Relaxed structures from a DFT study of acetylacetone (enol) adsorbed on bare tetragonal W2N(001), of the β-Mo2N type

They can include metastable forms and reference structures, such as a clean host or a free molecule. Learned potentials proposed many of the starting structures, and made any amorphous part.

A slab (C5H8N32O2W64), relaxed in r2SCAN+rVV10 with the first 48 atoms held:
111
Lattice="12.1025 0 0 0 12.1025 0 0 0 27" pbc="T T F"
W 3.026 0 5
W 9.077 0 5
W 0 3.026 5
W 6.051 3.026 5
W 3.026 6.051 5
W 9.077 6.051 5
W 0 9.077 5
W 6.051 9.077 5
N 4.538 1.513 5.143
N 10.59 1.513 5.143
N 1.513 4.538 5.143
N 7.564 4.538 5.143
N 4.538 7.564 5.143
N 10.59 7.564 5.143
N 1.513 10.59 5.143
N 7.564 10.59 5.143
W 0 0 5.286
W 6.051 0 5.286
W 3.026 3.026 5.286
W 9.077 3.026 5.286
W 0 6.051 5.286
W 6.051 6.051 5.286
W 3.026 9.077 5.286
W 9.077 9.077 5.286
W 1.513 1.513 6.96
W 7.564 1.513 6.96
W 4.538 4.538 6.96
W 10.59 4.538 6.96
W 1.513 7.564 6.96
W 7.564 7.564 6.96
W 4.538 10.59 6.96
W 10.59 10.59 6.96
N 3.026 0 7.103
N 9.077 0 7.103
N 0 3.026 7.103
N 6.051 3.026 7.103
N 3.026 6.051 7.103
N 9.077 6.051 7.103
N 0 9.077 7.103
N 6.051 9.077 7.103
W 4.538 1.513 7.246
W 10.59 1.513 7.246
W 1.513 4.538 7.246
W 7.564 4.538 7.246
W 4.538 7.564 7.246
W 10.59 7.564 7.246
W 1.513 10.59 7.246
W 7.564 10.59 7.246
W 9.075 9.078 8.883
W 6.043 0.013 9.14
N 1.502 1.506 9.084
N 7.563 1.503 9.077
W 3.026 3.031 9.135
W 9.074 3.014 9.144
N 4.545 4.544 9.088
N 10.586 4.527 9.072
W 0.014 6.034 9.136
N 1.51 7.557 9.075
N 7.575 7.575 9.081
W 3.028 9.067 9.141
N 4.533 10.584 9.068
N 10.569 10.578 9.075
W 6.074 6.071 9.177
W 12.078 12.092 9.169
W 3.035 0.015 9.335
W 0.004 3.022 9.349
W 6.058 3.034 9.349
W 3.026 6.05 9.346
W 9.045 6.006 9.331
W 6.03 9.068 9.344
W 12.097 9.08 9.343
W 9.096 0.001 9.365
N 9.081 9.122 10.896
W 4.523 1.528 10.989
W 10.581 1.523 10.993
W 1.523 4.534 10.991
W 7.575 4.502 10.996
W 4.492 7.57 10.98
W 10.522 7.624 10.988
W 7.558 10.515 10.988
W 1.536 10.584 10.971
W 1.532 1.511 11.085
W 7.555 1.512 11.082
W 4.553 4.551 11.092
W 10.623 4.56 11.072
W 1.508 7.547 11.077
W 7.517 7.502 11.147
W 4.533 10.639 11.068
W 10.71 10.613 11.13
N 0.054 0.044 11.414
N 6.03 0.032 11.356
N 3.03 3.041 11.363
N 9.091 3.031 11.364
N 6.027 6.029 11.415
N 0.013 6.056 11.363
N 3.028 9.089 11.36
O 7.744 10.111 12.983
C 10.186 8.345 13.062
C 7.589 8.719 13.117
O 10.284 9.862 13.12
C 8.769 7.898 13.215
H 9.334 10.165 13.278
H 5.5 8.84 13.613
H 8.657 6.987 13.797
H 0.035 8.173 13.94
C 6.413 8.378 14.005
H 11.124 6.737 14.129
H 6.255 7.299 14.076
C 11.118 7.83 14.133
H 6.58 8.776 15.013
H 10.821 8.178 15.129

A slab (C5H8N32O2W64), relaxed in r2SCAN+rVV10 with the first 48 atoms held:
111
Lattice="12.1025 0 0 0 12.1025 0 0 0 27" pbc="T T F"
W 3.026 0 5
W 9.077 0 5
W 0 3.026 5
W 6.051 3.026 5
W 3.026 6.051 5
W 9.077 6.051 5
W 0 9.077 5
W 6.051 9.077 5
N 4.538 1.513 5.143
N 10.59 1.513 5.143
N 1.513 4.538 5.143
N 7.564 4.538 5.143
N 4.538 7.564 5.143
N 10.59 7.564 5.143
N 1.513 10.59 5.143
N 7.564 10.59 5.143
W 0 0 5.286
W 6.051 0 5.286
W 3.026 3.026 5.286
W 9.077 3.026 5.286
W 0 6.051 5.286
W 6.051 6.051 5.286
W 3.026 9.077 5.286
W 9.077 9.077 5.286
W 1.513 1.513 6.96
W 7.564 1.513 6.96
W 4.538 4.538 6.96
W 10.59 4.538 6.96
W 1.513 7.564 6.96
W 7.564 7.564 6.96
W 4.538 10.59 6.96
W 10.59 10.59 6.96
N 3.026 0 7.103
N 9.077 0 7.103
N 0 3.026 7.103
N 6.051 3.026 7.103
N 3.026 6.051 7.103
N 9.077 6.051 7.103
N 0 9.077 7.103
N 6.051 9.077 7.103
W 4.538 1.513 7.246
W 10.59 1.513 7.246
W 1.513 4.538 7.246
W 7.564 4.538 7.246
W 4.538 7.564 7.246
W 10.59 7.564 7.246
W 1.513 10.59 7.246
W 7.564 10.59 7.246
W 3.019 9.08 8.878
W 12.096 0.007 9.142
N 1.509 1.51 9.076
N 7.562 1.51 9.079
W 3.022 3.025 9.143
W 9.085 3.028 9.13
N 4.534 4.538 9.07
N 10.595 4.545 9.086
W 6.076 6.034 9.143
N 1.518 7.577 9.079
N 7.55 7.561 9.077
W 9.062 9.068 9.142
N 4.522 10.569 9.095
N 10.574 10.587 9.07
W 0.022 6.067 9.18
W 6.049 12.088 9.161
W 9.07 0 9.347
W 0.001 3.027 9.348
W 6.056 3.028 9.334
W 2.997 6.014 9.342
W 9.088 6.064 9.349
W 12.044 9.036 9.316
W 6.056 9.115 9.364
W 3.033 12.092 9.352
W 4.482 7.546 10.928
N 3.076 9.055 10.882
W 4.538 1.536 10.974
W 10.584 1.52 10.988
W 1.519 4.49 10.993
W 7.576 4.524 10.986
W 10.56 7.574 11.003
W 1.563 10.505 10.997
W 7.576 10.578 10.994
W 1.484 1.513 11.079
W 7.554 1.53 11.081
W 4.564 4.542 11.07
W 10.594 4.556 11.09
W 1.438 7.544 11.145
W 7.553 7.567 11.082
W 10.62 10.626 11.07
W 4.556 10.724 11.18
N 0.008 0.013 11.366
N 6.094 0.048 11.414
N 3.037 3.018 11.365
N 9.088 3.026 11.355
N 6.079 6.029 11.355
N 12.082 6.02 11.412
N 9.088 9.092 11.359
O 3.965 7.786 13.04
C 2.459 10.344 13.044
O 3.908 10.344 13.04
C 2.494 7.718 13.114
H 4.175 8.753 13.233
C 1.834 9.012 13.195
H 2.36 0.274 13.723
H 0.9 9.011 13.748
H 2.546 5.705 13.849
C 1.981 11.393 14.024
C 2.112 6.67 14.13
H 0.891 11.441 14.059
H 1.027 6.552 14.17
H 2.362 11.184 15.03
H 2.475 6.933 15.129

A slab (C5H8N32O2W64), relaxed in r2SCAN+rVV10 with the first 48 atoms held:
111
Lattice="12.1025 0 0 0 12.1025 0 0 0 27" pbc="T T F"
W 3.026 0 5
W 9.077 0 5
W 0 3.026 5
W 6.051 3.026 5
W 3.026 6.051 5
W 9.077 6.051 5
W 0 9.077 5
W 6.051 9.077 5
N 4.538 1.513 5.143
N 10.59 1.513 5.143
N 1.513 4.538 5.143
N 7.564 4.538 5.143
N 4.538 7.564 5.143
N 10.59 7.564 5.143
N 1.513 10.59 5.143
N 7.564 10.59 5.143
W 0 0 5.286
W 6.051 0 5.286
W 3.026 3.026 5.286
W 9.077 3.026 5.286
W 0 6.051 5.286
W 6.051 6.051 5.286
W 3.026 9.077 5.286
W 9.077 9.077 5.286
W 1.513 1.513 6.96
W 7.564 1.513 6.96
W 4.538 4.538 6.96
W 10.59 4.538 6.96
W 1.513 7.564 6.96
W 7.564 7.564 6.96
W 4.538 10.59 6.96
W 10.59 10.59 6.96
N 3.026 0 7.103
N 9.077 0 7.103
N 0 3.026 7.103
N 6.051 3.026 7.103
N 3.026 6.051 7.103
N 9.077 6.051 7.103
N 0 9.077 7.103
N 6.051 9.077 7.103
W 4.538 1.513 7.246
W 10.59 1.513 7.246
W 1.513 4.538 7.246
W 7.564 4.538 7.246
W 4.538 7.564 7.246
W 10.59 7.564 7.246
W 1.513 10.59 7.246
W 7.564 10.59 7.246
N 4.543 4.533 9.039
W 12.095 0.008 9.144
N 1.514 1.522 9.079
N 7.576 1.51 9.083
W 9.094 3.02 9.145
N 10.606 4.54 9.065
W 0.016 6.05 9.09
W 6.047 6.052 9.088
N 1.509 7.559 9.052
N 7.549 7.561 9.066
W 3.001 9.069 9.138
W 9.065 9.085 9.147
N 4.532 10.579 9.076
N 10.584 10.589 9.084
W 6.056 12.101 9.142
W 3.038 3.043 9.153
W 3.031 0.005 9.34
W 6.032 3.018 9.336
W 12.082 3.002 9.345
W 9.079 6.052 9.324
W 0.019 9.076 9.346
W 6.1 9.124 9.333
W 3.021 6.043 9.36
W 9.078 12.101 9.354
W 4.525 1.507 10.987
W 10.587 1.506 10.984
W 1.48 4.562 11.008
W 7.562 4.56 10.959
W 4.524 7.499 10.994
W 10.583 7.55 10.965
W 1.517 10.602 10.988
W 7.558 10.598 10.991
W 1.515 1.465 11.081
W 7.542 1.537 11.085
W 4.533 4.541 11.105
W 10.489 4.505 11.07
W 1.569 7.588 11.134
W 7.655 7.596 11.069
W 4.563 10.627 11.078
W 10.627 10.57 11.086
N 6.1 6.053 11.23
N 12.052 6.062 11.201
N 3.021 3.007 11.331
N 3.046 9.146 11.308
N 6.064 0.014 11.376
N 12.092 0.005 11.377
N 9.05 2.995 11.386
N 9.1 9.117 11.38
O 1.65 4.913 13.082
O 4.186 5.266 13.088
C 4.023 6.782 13.059
H 3.284 4.901 13.3
C 2.578 7.098 13.334
C 1.534 6.19 13.467
H 11.508 6.136 13.728
H 2.425 8.053 13.829
H 5.951 7.002 13.993
C 0.295 6.511 14.24
C 4.914 7.29 14.179
H 4.868 8.38 14.221
H 0.189 7.58 14.423
H 0.358 5.987 15.2
H 4.61 6.887 15.153

A slab (C5H8N32O2W64), relaxed in rev-vdW-DF2 with the first 48 atoms held:
111
Lattice="12.1522 0 0 0 12.1522 0 0 0 27.1107" pbc="T T F"
W 3.038 0 5.021
W 9.114 0 5.021
W 0 3.038 5.021
W 6.076 3.038 5.021
W 3.038 6.076 5.021
W 9.114 6.076 5.021
W 0 9.114 5.021
W 6.076 9.114 5.021
N 4.557 1.519 5.164
N 10.633 1.519 5.164
N 1.519 4.557 5.164
N 7.595 4.557 5.164
N 4.557 7.595 5.164
N 10.633 7.595 5.164
N 1.519 10.633 5.164
N 7.595 10.633 5.164
W 0 0 5.308
W 6.076 0 5.308
W 3.038 3.038 5.308
W 9.114 3.038 5.308
W 0 6.076 5.308
W 6.076 6.076 5.308
W 3.038 9.114 5.308
W 9.114 9.114 5.308
W 1.519 1.519 6.989
W 7.595 1.519 6.989
W 4.557 4.557 6.989
W 10.633 4.557 6.989
W 1.519 7.595 6.989
W 7.595 7.595 6.989
W 4.557 10.633 6.989
W 10.633 10.633 6.989
N 3.038 0 7.132
N 9.114 0 7.132
N 0 3.038 7.132
N 6.076 3.038 7.132
N 3.038 6.076 7.132
N 9.114 6.076 7.132
N 0 9.114 7.132
N 6.076 9.114 7.132
W 4.557 1.519 7.276
W 10.633 1.519 7.276
W 1.519 4.557 7.276
W 7.595 4.557 7.276
W 4.557 7.595 7.276
W 10.633 7.595 7.276
W 1.519 10.633 7.276
W 7.595 10.633 7.276
W 9.111 9.116 8.929
N 1.511 1.515 9.126
N 7.596 1.511 9.121
N 10.632 4.548 9.115
N 4.564 4.562 9.13
N 1.516 7.59 9.118
N 7.603 7.603 9.119
N 4.554 10.629 9.113
N 10.616 10.624 9.115
W 6.067 0.015 9.181
W 3.039 3.043 9.174
W 9.112 3.028 9.183
W 0.014 6.059 9.176
W 6.096 6.094 9.218
W 3.039 9.106 9.18
W 12.133 12.145 9.207
W 3.046 0.013 9.38
W 9.135 0.002 9.406
W 0.003 3.036 9.393
W 6.08 3.042 9.393
W 9.078 6.03 9.37
W 3.036 6.074 9.39
W 6.053 9.101 9.384
W 12.15 9.121 9.384
N 9.116 9.155 10.949
W 4.513 7.598 11.042
W 10.569 7.653 11.043
W 1.544 10.63 11.034
W 7.588 10.559 11.045
W 1.533 1.516 11.14
W 4.542 1.533 11.052
W 7.586 1.516 11.137
W 10.626 1.529 11.054
W 7.604 4.523 11.059
W 1.529 4.553 11.054
W 4.568 4.569 11.147
W 10.659 4.58 11.127
W 1.514 7.581 11.131
W 4.551 10.673 11.123
W 7.554 7.54 11.197
W 10.746 10.651 11.184
N 0.046 0.036 11.449
N 6.054 0.027 11.396
N 3.041 3.05 11.398
N 9.125 3.04 11.4
N 0.011 6.079 11.4
N 3.038 9.124 11.398
N 6.054 6.056 11.452
O 7.785 10.147 13.049
C 10.233 8.389 13.125
C 7.629 8.746 13.186
O 10.321 9.91 13.176
C 8.818 7.93 13.278
H 9.353 10.213 13.336
H 5.533 8.864 13.7
H 8.712 7.005 13.853
H 0.048 8.23 14.003
C 6.458 8.405 14.087
H 11.186 6.78 14.201
H 6.303 7.319 14.165
C 11.174 7.88 14.199
H 6.638 8.81 15.099
H 10.873 8.235 15.2

A slab (C5H8N32O2W64), relaxed in vdW-DF2 with the first 48 atoms held:
111
Lattice="12.4571 0 0 0 12.4571 0 0 0 27.7911" pbc="T T F"
W 3.115 0 5.146
W 9.343 0 5.146
W 0 3.115 5.146
W 6.228 3.115 5.146
W 3.115 6.228 5.146
W 9.343 6.228 5.146
W 0 9.343 5.146
W 6.228 9.343 5.146
N 4.671 1.557 5.294
N 10.9 1.557 5.294
N 1.557 4.671 5.294
N 7.786 4.671 5.294
N 4.671 7.786 5.294
N 10.9 7.786 5.294
N 1.557 10.9 5.294
N 7.786 10.9 5.294
W 0 0 5.441
W 6.228 0 5.441
W 3.115 3.115 5.441
W 9.343 3.115 5.441
W 0 6.228 5.441
W 6.228 6.228 5.441
W 3.115 9.343 5.441
W 9.343 9.343 5.441
W 1.557 1.557 7.164
W 7.786 1.557 7.164
W 4.671 4.671 7.164
W 10.9 4.671 7.164
W 1.557 7.786 7.164
W 7.786 7.786 7.164
W 4.671 10.9 7.164
W 10.9 10.9 7.164
N 3.115 0 7.311
N 9.343 0 7.311
N 0 3.115 7.311
N 6.228 3.115 7.311
N 3.115 6.228 7.311
N 9.343 6.228 7.311
N 0 9.343 7.311
N 6.228 9.343 7.311
W 4.671 1.557 7.458
W 10.9 1.557 7.458
W 1.557 4.671 7.458
W 7.786 4.671 7.458
W 4.671 7.786 7.458
W 10.9 7.786 7.458
W 1.557 10.9 7.458
W 7.786 10.9 7.458
W 9.34 9.347 9.122
W 3.115 3.12 9.345
W 6.211 0.028 9.415
W 12.446 0.008 9.429
N 7.789 1.549 9.361
N 1.552 1.562 9.363
W 9.344 3.103 9.357
N 4.669 4.666 9.37
N 10.89 4.662 9.355
W 0.033 6.192 9.405
W 6.242 6.235 9.443
N 1.555 7.78 9.353
N 7.798 7.799 9.381
W 3.116 9.335 9.354
N 4.668 10.886 9.352
N 10.873 10.889 9.37
W 3.126 0.015 9.664
W 9.393 0.026 9.701
W 6.242 3.128 9.683
W 12.455 3.112 9.684
W 3.12 6.234 9.678
W 9.282 6.171 9.672
W 6.199 9.315 9.682
W 0.017 9.376 9.669
N 9.347 9.384 11.199
W 4.606 1.622 11.337
W 1.62 4.62 11.34
W 4.579 7.847 11.332
W 10.808 7.886 11.307
W 1.625 10.845 11.327
W 7.82 10.789 11.314
W 1.518 1.496 11.438
W 7.704 1.488 11.439
W 10.836 1.61 11.357
W 7.859 4.59 11.36
W 4.749 4.752 11.448
W 10.995 4.768 11.428
W 1.488 7.714 11.426
W 4.718 11.02 11.422
W 7.7 7.686 11.509
W 11.059 10.957 11.482
N 3.118 3.13 11.616
N 9.356 3.11 11.624
N 3.117 9.355 11.624
N 6.185 0.05 11.731
N 0.03 6.224 11.732
N 0.05 0.03 11.759
N 6.217 6.218 11.777
O 7.956 10.376 13.354
C 10.446 8.552 13.458
O 10.627 10.141 13.516
C 7.836 8.983 13.59
C 9.012 8.173 13.679
H 9.73 10.491 13.761
H 5.731 9.086 14.111
H 8.896 7.253 14.245
H 12.41 8.349 14.355
C 6.657 8.664 14.509
H 11.361 6.943 14.57
H 6.522 7.588 14.644
C 11.382 8.036 14.551
H 11.089 8.409 15.539
H 6.838 9.119 15.491
